With PET-OMat-S (machine-learned potential), we obtain for V₃Au₂ (I4/mmm) a formation energy of -0.08 eV/atom.

Calculations on TaFeCoPb (F-43m) with LDA yield a formation energy of 0.13 eV/atom.

With r2SCAN, we obtain for NaMoGa₂F₆ (Fm3̄m) a formation energy of -2.23 eV/atom.

Calculations on Ta₂ZrC₃ (P4/nmm) with BEEF-vdW yield a formation energy of -0.73 eV/atom.